Calculated properties

According to HSE06, In on Hf's site in CuInHfS4 (Imma) has a transition level above valence band (0/-1) of 0.02 eV and a transition level below conduction band (0/-1) of 1.28 eV.
At the r2SCAN+rVV10 with HSE06 band edges level, antisite Ba on the Li sublattice in Li₂Ba₂SbAs (P6̄m2) (1a site at x = 0, y = 0, z = 0, growth conditions giving the lowest defect formation energy) shows a formation energy with Fermi level at valence band top (charge +1) of 0.16 eV.
At the r2SCAN with HSE06 band edges level, As on Si's site in chalcopyrite MgSiP2 (I-42d) shows a unpaired electrons (charge +1) of 0.00 and a unpaired electrons (charge 0) of 1.
At the r2SCAN level, the (101) surface of Fe7Si (I4/mmm) (ending in Fe over Fe, Fe, Fe, Fe, Fe and Si) shows a work function of 4.07 eV.
According to r2SCAN, Lu on Hf's site next to Y on Hf's site in monoclinic HfO2 (P21/c) has a binding energy (positive if they attract) (Lu_Hf(-1) + Y_Hf(-1) → Lu_Hf–Y_Hf(-2)) of -0.19 eV.
At the r2SCAN+rVV10 with HSE06 band edges level, a substitutional N impurity at the Se site in Zn₂TeSe (Cm) (at (0.18, 0, 0.05), Wyckoff 2a) shows a transition level above valence band (0/-1) of 0.05 eV and a transition level below conduction band (0/-1) of 2.05 eV.
According to r2SCAN+rVV10 with HSE06 band edges, a substitutional P impurity at the S site in RbDyS₂ (R3̄m) has an emission width at 300 K (electron capture at charge 0) of 0.40 eV.
According to r2SCAN, LiGdCl₄(001) (I4₁/a) (outermost layer 2 Cl, subsurface LiGd, from the bulk band edges) has an electron affinity of 4.79 eV.
At the HSE06 level, Cl on O's site in Ga3O3(PO4) (R3m) (site 9b at 0.21 0.79 0.77) shows a transition level above valence band (+1/0) of 5.37 eV and a transition level below conduction band (+1/0) of 0.06 eV.
According to r2SCAN+U, CaMnSi₂O₆(010) (C2/c) (outermost layer 2 O, subsurface Ca) has a calculated gap at face of 3.16 eV.
At the r2SCAN level, a neutral Th vacancy in Th5Pb4 (P63/mcm) (site 4d at 1/3 2/3 0, Th-rich) shows a unrelaxed formation energy of 1.85 eV.
At the DD-RSH-CAM level, a substitutional As impurity at the Se site in Na₂Se₃ (Pnma) (4c site (0.38, 0.25, 0.2)) shows a transition level above valence band (+1/0) of 0.33 eV, a transition level below conduction band (+1/0) of 1.46 eV, a transition level above valence band (0/-1) of 1.50 eV and a transition level below conduction band (0/-1) of 0.30 eV.
According to HSE06, a Ca–Zn defect pair (Ca_Ga–Zn_Ga) in α-GaN (remark: the host may rearrange around Ca_Ga–Zn_Ga(+1)) has a transition level above valence band (+1/-1) of 0.45 eV and a transition level below conduction band (+1/-1) of 2.75 eV.
At the r2SCAN with HSE06 band edges level, a vacancy on the H sublattice in Na₂PtH₆ (Fm3̄m) shows a zero phonon line (hole capture at charge 0) of 2.33 eV, a relaxation energy (hole capture at charge 0) of 1.19 eV, a mean phonon energy (hole capture at charge 0) of 94 meV, a classical barrier to nonradiative capture (hole capture at charge 0) of 0.27 eV, an emission peak if radiative (hole capture at charge 0) of 1.14 eV and an emission width at 300 K (hole capture at charge 0) of 0.81 eV.
According to r2SCAN, Ba4InIr3O12 (C2/m) has a magnetic moment of 0.00 μB/atom.
At the r2SCAN level, CaNb₂O₄(110) (Pbcm) (outermost layer 2 Nb, subsurface 4 O and Ca) shows an empty surface states below conduction bottom of 1.34 eV and a tensile surface stress averaged over directions of 1.8 N/m.